First-principles data

* Mn4YSi2 (#65), neutral manganese-on-silicon antisite (Mn_Si), 28-atom supercell, referenced to the pure elements: r²SCAN (remark: doubtful: a missing or small moment may come from starting with too little spin, or none) E_f 2.85 eV
* RuNb3 (#225), neutral hydrogen interstitial defect (H_i), 32-atom supercell, referenced to the pure elements: GGA-PBEsol E_f 0.04 eV